Calculated properties

Crystal	Symmetry	Case	Method	Result
TiCrSb2	P-3m1	(10-10)-oriented surface, t_film = 14.0 Å	LDA	electronic DOS in a window of about ±0.2 eV centered on the Fermi energy 0.641 states/eV per atom; spin polarisation in the vicinity of the Fermi level 9.63 %; highest spin moment of any atom 2.744 μ_B
NaAg2	Fd-3m	tungsten atom occupying a sodium lattice site, 1 in every 8 substituted	PBE	substitution energy E_sub 5.52 eV